Computed values

Compound; Symmetry; System; Functional; Lattice constant a [Å]; Unit-cell parameter b [Å]; Unit-cell parameter c [Å]; Mean distance between the dopant and its 4 nearest neighbours [Å]; Relative change in volume per atom [%]
orthorhombic LaYO3; Pnma; substitutional H on the O site (4-fold site), 1 of 24 replaced; hybrid DFT (HSE06); 6.033; 8.644; 5.860; 2.489; 0.665